Relaxed structures from a DFT study of the Ga vacancy at the Ga core of the Lomer edge dislocation in GaP (F-43m)

They can include metastable forms and reference structures, such as a clean host or a free molecule. Learned potentials proposed many of the starting structures, and made any amorphous part.

The defect in the dipole's cell (Ga279P280, charge +2, net moment 1 μB), relaxed in r2SCAN:
559
Lattice="19.1433 -19.3605 -1.9294 19.1434 19.3605 1.9258 0 0 15.4207" pbc="T T T"
Ga 19.173 -17.3 -0.003
P 17.368 -15.869 -0.005
P 21.186 -15.912 -0.003
Ga 19.653 -11.765 -0.008
Ga 23.493 -11.796 -0.004
Ga 15.914 -11.682 -0.004
Ga 12.147 -11.517 -0.006
P 21.589 -10.382 -0.006
P 25.488 -10.443 -0.002
P 10.205 -10.267 -0.004
P 14.082 -10.274 -0.003
P 17.812 -10.329 -0.012
Ga 8.31 -6.405 -0.018
Ga 12.13 -6.433 -0.005
Ga 15.859 -6.295 -0.021
Ga 19.59 -6.221 -0.003
Ga 23.445 -6.201 -0.003
Ga 27.377 -6.115 -0.002
Ga 31.327 -6.116 -0.002
P 10.235 -5.152 -0.007
P 6.479 -5.009 -0.014
P 13.931 -4.998 -0.026
P 17.65 -4.837 -0.002
P 21.46 -4.822 -0.004
P 25.349 -4.764 -0.003
P 33.354 -4.766 -0.003
P 29.351 -4.649 -0.003
Ga 8.97 -1.169 0.02
Ga 5.316 -0.78 0.005
Ga 15.096 -0.782 0.01
Ga 1.472 -0.711 -0.001
Ga 18.945 -0.709 0
Ga 22.826 -0.667 -0.003
Ga 35.876 -0.669 -0.005
Ga 26.778 -0.574 -0.004
Ga 31.923 -0.575 -0.005
Ga 11.382 -1.099 0.058
P 18.793 -18.645 1.925
Ga 17.588 -14.513 1.924
Ga 21.396 -14.544 1.925
P 23.406 -13.192 1.926
P 19.541 -13.131 1.923
P 15.84 -13.003 1.923
Ga 10.208 -8.972 1.918
Ga 14.075 -8.978 1.92
Ga 17.818 -8.991 1.916
Ga 21.597 -8.994 1.924
Ga 25.483 -9.012 1.926
Ga 29.352 -9.016 1.927
P 8.285 -7.694 1.911
P 12.146 -7.715 1.919
P 15.937 -7.615 1.908
P 19.685 -7.588 1.923
P 23.525 -7.605 1.925
P 27.416 -7.552 1.926
Ga 10.212 -3.877 1.924
Ga 6.57 -3.712 1.921
Ga 13.849 -3.71 1.917
Ga 17.472 -3.482 1.926
Ga 21.285 -3.449 1.925
Ga 25.221 -3.367 1.924
Ga 33.483 -3.369 1.924
Ga 29.352 -3.218 1.924
P 8.454 -2.431 1.929
P 11.968 -2.426 1.902
P 4.919 -2.122 1.927
P 15.499 -2.122 1.929
P 19.282 -2.059 1.926
P 23.139 -2.028 1.925
P 35.563 -2.03 1.923
P 27.149 -1.925 1.924
P 31.553 -1.926 1.923
Ga 7.859 1.854 1.935
Ga 3.886 2.024 1.928
Ga 16.527 2.025 1.931
Ga 20.388 2.066 1.926
Ga 24.171 2.119 1.924
Ga 34.53 2.116 1.922
Ga 27.699 2.573 1.922
Ga 31 2.571 1.922
P 10.205 3.008 1.935
P 5.992 3.344 1.929
P 14.42 3.344 1.934
P 18.371 3.448 1.928
P 22.192 3.499 1.925
P 25.755 3.769 1.922
P 32.945 3.766 1.921
P 29.35 4.118 1.922
Ga 8.267 7.439 1.931
Ga 12.147 7.439 1.932
Ga 16.06 7.555 1.927
Ga 19.905 7.591 1.923
Ga 23.658 7.699 1.917
Ga 27.409 7.844 1.922
P 10.207 8.898 1.929
P 14.07 8.914 1.928
P 17.965 8.97 1.925
P 21.745 9.03 1.919
P 25.493 9.114 1.91
Ga 19.972 13.139 1.925
Ga 23.699 13.059 1.916
Ga 16.116 13.157 1.926
P 18.1 14.537 1.925
P 21.913 14.524 1.923
Ga 12.541 1.876 1.95
Ga 15.914 -11.68 3.848
Ga 12.147 -11.514 3.848
P 10.204 -10.264 3.842
P 14.082 -10.273 3.843
P 17.812 -10.327 3.849
Ga 8.3 -6.416 3.846
Ga 12.125 -6.428 3.844
Ga 15.874 -6.313 3.844
P 10.216 -5.167 3.839
P 6.468 -5.02 3.848
P 13.952 -5.028 3.836
Ga 8.989 -1.172 3.844
Ga 11.406 -1.155 3.804
P 34.049 0.784 3.85
P 28.229 1.293 3.85
P 30.47 1.292 3.85
Ga 33.044 5.086 3.849
Ga 29.349 5.363 3.849
P 27.413 6.566 3.849
P 31.284 6.565 3.848
Ga 21.741 10.368 3.849
Ga 25.499 10.398 3.843
P 23.622 11.744 3.845
Ga 19.175 -17.301 3.853
P 17.37 -15.87 3.852
P 21.189 -15.914 3.853
Ga 19.653 -11.763 3.851
Ga 23.493 -11.795 3.855
P 21.589 -10.381 3.854
P 25.488 -10.444 3.855
Ga 19.593 -6.221 3.851
Ga 23.447 -6.202 3.852
Ga 27.378 -6.115 3.853
Ga 31.326 -6.116 3.853
P 17.654 -4.839 3.851
P 21.463 -4.823 3.852
P 25.35 -4.764 3.852
P 33.353 -4.766 3.852
P 29.351 -4.649 3.852
Ga 5.319 -0.783 3.853
Ga 15.095 -0.782 3.854
Ga 1.47 -0.711 3.854
Ga 18.948 -0.71 3.854
Ga 22.828 -0.667 3.852
Ga 35.875 -0.669 3.851
Ga 26.779 -0.574 3.852
Ga 31.922 -0.575 3.851
P 7.424 0.526 3.855
P 12.988 0.528 3.859
P 3.522 0.675 3.854
P 16.892 0.674 3.855
P 20.766 0.72 3.854
P 24.652 0.787 3.852
Ga 10.206 4.485 3.857
Ga 6.153 4.73 3.857
Ga 14.254 4.729 3.865
Ga 18.16 4.811 3.86
Ga 21.977 4.861 3.854
Ga 25.654 5.088 3.85
P 8.246 5.988 3.858
P 12.165 5.988 3.86
P 16.148 6.16 3.862
P 20.015 6.226 3.856
P 23.727 6.378 3.851
Ga 14.077 10.347 3.857
Ga 17.96 10.359 3.856
P 12.144 11.807 3.856
P 16.034 11.753 3.855
P 19.872 11.769 3.853
Ga 18.277 15.91 3.853
Ga 22.092 15.878 3.853
P 20.279 17.3 3.852
P 12.144 -7.742 5.749
P 11.985 -2.451 5.709
P 18.802 -18.648 5.781
Ga 17.587 -14.51 5.779
Ga 21.399 -14.545 5.78
P 23.409 -13.195 5.782
P 19.542 -13.134 5.779
P 15.838 -13 5.778
Ga 10.203 -8.984 5.771
Ga 14.079 -8.989 5.771
Ga 17.814 -8.989 5.781
Ga 21.592 -8.99 5.782
Ga 25.48 -9.01 5.782
Ga 29.35 -9.015 5.782
P 8.303 -7.677 5.792
P 15.93 -7.614 5.78
P 19.677 -7.582 5.783
P 23.521 -7.603 5.782
P 27.413 -7.551 5.782
Ga 10.22 -3.899 5.769
Ga 6.581 -3.714 5.774
Ga 13.873 -3.735 5.77
Ga 17.469 -3.484 5.777
Ga 21.28 -3.448 5.779
Ga 25.217 -3.366 5.779
Ga 33.485 -3.368 5.779
Ga 29.352 -3.217 5.78
P 8.469 -2.438 5.766
P 4.931 -2.121 5.782
P 15.5 -2.125 5.776
P 19.277 -2.058 5.781
P 23.135 -2.028 5.781
P 35.567 -2.031 5.779
P 27.147 -1.925 5.78
P 31.554 -1.926 5.779
Ga 7.864 1.849 5.776
Ga 12.527 1.864 5.771
Ga 3.89 2.021 5.781
Ga 16.516 2.006 5.789
Ga 20.381 2.062 5.783
Ga 24.167 2.118 5.781
Ga 34.531 2.116 5.778
Ga 27.698 2.572 5.778
Ga 30.999 2.571 5.778
P 10.205 3.006 5.784
P 5.997 3.34 5.785
P 14.409 3.329 5.797
P 18.359 3.438 5.789
P 22.186 3.496 5.782
P 25.753 3.768 5.779
P 32.945 3.765 5.777
P 29.349 4.118 5.777
Ga 8.268 7.438 5.784
Ga 12.146 7.437 5.787
Ga 16.058 7.554 5.794
Ga 19.906 7.596 5.785
Ga 23.659 7.703 5.781
Ga 27.408 7.846 5.774
P 10.207 8.898 5.786
P 14.069 8.914 5.787
P 17.964 8.97 5.789
P 21.746 9.035 5.782
P 25.494 9.118 5.782
Ga 19.969 13.139 5.781
Ga 23.691 13.053 5.777
Ga 16.114 13.157 5.782
P 18.097 14.537 5.781
P 21.908 14.523 5.78
Ga 11.326 -0.985 7.364
Ga 19.179 -17.3 7.707
P 17.372 -15.87 7.706
P 21.194 -15.915 7.708
Ga 19.654 -11.766 7.707
Ga 23.492 -11.795 7.708
Ga 15.91 -11.678 7.705
Ga 12.148 -11.516 7.703
P 21.589 -10.382 7.707
P 25.488 -10.444 7.709
P 10.21 -10.262 7.704
P 14.079 -10.269 7.703
P 17.813 -10.331 7.706
Ga 12.131 -6.46 7.661
Ga 8.348 -6.377 7.726
Ga 15.848 -6.298 7.714
Ga 19.573 -6.213 7.712
Ga 23.436 -6.198 7.71
Ga 27.373 -6.114 7.709
Ga 31.328 -6.115 7.709
P 10.281 -5.124 7.722
P 6.512 -4.997 7.717
P 13.913 -5.017 7.704
P 17.623 -4.829 7.712
P 21.443 -4.818 7.71
P 25.341 -4.763 7.708
P 33.358 -4.765 7.708
P 29.35 -4.65 7.707
Ga 8.956 -1.193 7.688
Ga 5.336 -0.778 7.705
Ga 15.078 -0.819 7.715
Ga 1.485 -0.71 7.708
Ga 18.922 -0.712 7.71
Ga 22.813 -0.667 7.708
Ga 35.882 -0.668 7.706
Ga 26.772 -0.574 7.707
Ga 31.924 -0.575 7.706
P 7.435 0.533 7.716
P 12.998 0.511 7.738
P 3.535 0.674 7.711
P 16.863 0.654 7.722
P 20.748 0.712 7.712
P 24.642 0.783 7.709
P 34.053 0.783 7.706
P 28.227 1.292 7.705
P 30.469 1.29 7.705
Ga 10.206 4.488 7.704
Ga 6.157 4.727 7.711
Ga 14.233 4.701 7.735
Ga 18.152 4.81 7.714
Ga 21.972 4.858 7.708
Ga 25.656 5.09 7.706
Ga 33.044 5.087 7.703
Ga 29.349 5.363 7.703
P 8.246 5.987 7.712
P 12.162 5.985 7.717
P 16.131 6.143 7.725
P 20.009 6.223 7.711
P 23.723 6.372 7.706
P 27.416 6.569 7.704
P 31.284 6.566 7.701
Ga 14.078 10.349 7.713
Ga 17.967 10.367 7.713
Ga 21.75 10.375 7.712
Ga 25.512 10.413 7.714
P 12.144 11.808 7.711
P 16.037 11.755 7.712
P 19.881 11.776 7.712
P 23.634 11.753 7.715
Ga 18.282 15.912 7.708
Ga 22.102 15.881 7.706
P 20.286 17.3 7.708
P 18.815 -18.649 9.633
Ga 17.587 -14.511 9.633
Ga 21.399 -14.545 9.635
P 23.408 -13.194 9.635
P 19.543 -13.135 9.633
P 15.838 -13.001 9.632
Ga 10.222 -8.975 9.63
Ga 14.065 -8.98 9.631
Ga 17.814 -8.992 9.634
Ga 21.592 -8.992 9.635
Ga 25.48 -9.011 9.636
Ga 29.35 -9.014 9.638
P 8.303 -7.691 9.631
P 12.147 -7.706 9.627
P 15.929 -7.618 9.632
P 19.676 -7.585 9.634
P 23.52 -7.604 9.635
P 27.413 -7.551 9.636
Ga 10.743 -3.778 9.621
Ga 6.776 -3.685 9.632
Ga 13.364 -3.702 9.605
Ga 17.292 -3.486 9.634
Ga 21.211 -3.446 9.635
Ga 25.192 -3.367 9.635
Ga 33.497 -3.368 9.635
Ga 29.348 -3.221 9.635
P 8.795 -2.48 9.628
P 15.175 -2.194 9.633
P 5.069 -2.127 9.636
P 19.149 -2.075 9.635
P 23.086 -2.033 9.635
P 35.591 -2.032 9.634
P 27.131 -1.927 9.634
P 31.56 -1.928 9.634
Ga 7.882 1.862 9.634
Ga 3.898 2.024 9.636
Ga 16.501 2.01 9.641
Ga 20.373 2.063 9.636
Ga 24.164 2.119 9.634
Ga 34.533 2.117 9.632
Ga 27.697 2.572 9.632
Ga 30.999 2.571 9.632
P 10.19 3.014 9.641
P 6.004 3.339 9.642
P 18.348 3.437 9.639
P 22.18 3.494 9.635
P 25.752 3.767 9.632
P 32.945 3.765 9.631
P 29.349 4.118 9.631
Ga 8.268 7.438 9.639
Ga 12.142 7.439 9.642
Ga 16.06 7.559 9.641
Ga 19.904 7.594 9.637
Ga 23.657 7.697 9.634
Ga 27.414 7.847 9.632
P 10.206 8.9 9.64
P 14.067 8.914 9.64
P 17.966 8.972 9.639
P 21.745 9.03 9.636
P 25.493 9.109 9.634
Ga 19.987 13.147 9.639
Ga 23.722 13.071 9.644
Ga 16.122 13.161 9.639
P 18.112 14.54 9.638
P 21.934 14.532 9.639
Ga 12.448 1.815 9.66
P 14.364 3.283 9.672
Ga 8.353 -6.372 11.532
Ga 15.839 -6.285 11.543
P 10.292 -5.113 11.514
P 6.513 -4.997 11.544
P 13.894 -4.994 11.519
Ga 19.179 -17.301 11.561
P 17.372 -15.871 11.559
P 21.194 -15.917 11.559
Ga 19.654 -11.767 11.561
Ga 23.492 -11.795 11.563
Ga 15.91 -11.679 11.559
Ga 12.148 -11.518 11.56
P 21.588 -10.382 11.561
P 25.488 -10.444 11.564
P 10.211 -10.263 11.558
P 14.078 -10.27 11.558
P 17.813 -10.332 11.56
Ga 12.132 -6.465 11.594
Ga 19.57 -6.214 11.556
Ga 23.434 -6.198 11.56
Ga 27.372 -6.114 11.563
Ga 31.328 -6.115 11.563
P 17.62 -4.826 11.557
P 21.44 -4.818 11.56
P 25.339 -4.763 11.562
P 33.359 -4.765 11.562
P 29.35 -4.65 11.563
P 11.5 -1.313 11.643
Ga 9.027 -1.236 11.588
Ga 5.376 -0.782 11.566
Ga 15.048 -0.831 11.56
Ga 1.502 -0.71 11.564
Ga 18.905 -0.716 11.561
Ga 22.806 -0.668 11.561
Ga 35.889 -0.668 11.56
Ga 26.77 -0.574 11.561
Ga 31.926 -0.575 11.56
P 12.852 0.411 11.62
P 7.529 0.527 11.569
P 3.569 0.671 11.562
P 16.83 0.65 11.557
P 20.733 0.71 11.559
P 24.637 0.783 11.56
P 34.058 0.782 11.559
P 28.227 1.291 11.559
P 30.469 1.29 11.559
Ga 10.203 4.491 11.576
Ga 6.156 4.731 11.567
Ga 14.242 4.721 11.57
Ga 18.152 4.811 11.564
Ga 21.972 4.857 11.562
Ga 25.656 5.088 11.56
Ga 33.044 5.085 11.558
Ga 29.351 5.361 11.559
P 8.246 5.989 11.568
P 12.161 5.988 11.57
P 16.139 6.154 11.565
P 20.01 6.222 11.563
P 23.723 6.369 11.56
P 27.417 6.566 11.558
P 31.285 6.565 11.557
Ga 14.078 10.349 11.567
Ga 17.967 10.367 11.565
Ga 21.748 10.371 11.562
Ga 25.511 10.403 11.56
P 23.634 11.745 11.56
P 12.144 11.808 11.566
P 16.038 11.755 11.565
P 19.882 11.775 11.563
Ga 18.316 15.914 11.564
Ga 22.184 15.887 11.563
P 20.347 17.297 11.563
Ga 13.842 -3.709 13.449
P 18.794 -18.645 13.489
Ga 17.587 -14.512 13.487
Ga 21.399 -14.548 13.488
P 23.408 -13.196 13.488
P 19.543 -13.136 13.487
P 15.838 -13.001 13.487
Ga 10.205 -8.985 13.49
Ga 14.077 -8.991 13.491
Ga 17.809 -8.984 13.481
Ga 21.59 -8.99 13.487
Ga 25.48 -9.01 13.49
Ga 29.351 -9.015 13.493
P 8.308 -7.673 13.463
P 12.145 -7.74 13.507
P 15.923 -7.607 13.473
P 19.675 -7.581 13.485
P 23.519 -7.603 13.488
P 27.413 -7.551 13.491
Ga 10.23 -3.907 13.477
Ga 6.586 -3.706 13.476
Ga 17.463 -3.486 13.494
Ga 21.274 -3.448 13.49
Ga 25.215 -3.366 13.49
Ga 33.488 -3.368 13.49
Ga 29.351 -3.218 13.49
P 8.498 -2.431 13.509
P 11.942 -2.348 13.494
P 4.942 -2.113 13.49
P 15.488 -2.123 13.5
P 19.268 -2.057 13.49
P 23.13 -2.028 13.489
P 35.571 -2.03 13.488
P 27.145 -1.925 13.488
P 31.556 -1.926 13.488
Ga 7.883 1.86 13.512
Ga 12.473 1.861 13.542
Ga 3.899 2.021 13.493
Ga 16.504 2.006 13.49
Ga 20.375 2.06 13.488
Ga 24.165 2.117 13.488
Ga 34.532 2.116 13.486
Ga 27.698 2.571 13.487
Ga 31 2.57 13.487
P 10.193 3.021 13.511
P 6.005 3.338 13.49
P 14.387 3.309 13.48
P 18.351 3.434 13.486
P 22.182 3.492 13.487
P 25.753 3.766 13.486
P 32.945 3.765 13.486
P 29.349 4.117 13.486
Ga 8.268 7.439 13.497
Ga 12.144 7.44 13.498
Ga 16.061 7.559 13.492
Ga 19.905 7.593 13.49
Ga 23.658 7.696 13.487
Ga 27.415 7.846 13.485
P 10.206 8.9 13.495
P 14.068 8.915 13.494
P 17.967 8.972 13.491
P 21.746 9.029 13.487
P 25.494 9.108 13.484
Ga 19.987 13.146 13.488
Ga 23.722 13.069 13.477
Ga 16.123 13.16 13.491
P 18.113 14.54 13.49
P 21.936 14.532 13.486
P 7.418 0.535 15.425
P 12.992 0.545 15.442
P 3.521 0.677 15.42
P 16.889 0.676 15.422
P 20.764 0.72 15.418
P 24.651 0.787 15.416
P 34.05 0.785 15.415
P 28.229 1.293 15.415
P 30.47 1.292 15.415
Ga 10.204 4.494 15.441
Ga 6.156 4.727 15.421
Ga 14.245 4.716 15.419
Ga 18.155 4.808 15.415
Ga 21.973 4.855 15.415
Ga 25.657 5.088 15.413
Ga 33.044 5.085 15.414
Ga 29.35 5.361 15.414
P 8.245 5.99 15.425
P 12.165 5.989 15.424
P 16.141 6.153 15.414
P 20.011 6.221 15.415
P 23.723 6.369 15.413
P 27.417 6.567 15.413
P 31.285 6.564 15.413
Ga 14.079 10.349 15.421
Ga 17.967 10.365 15.418
Ga 21.751 10.373 15.412
Ga 25.516 10.413 15.402
P 12.145 11.808 15.421
P 16.038 11.754 15.419
P 19.882 11.774 15.415
P 23.635 11.751 15.405
Ga 18.287 15.912 15.418
Ga 22.108 15.881 15.417
P 20.294 17.302 15.416
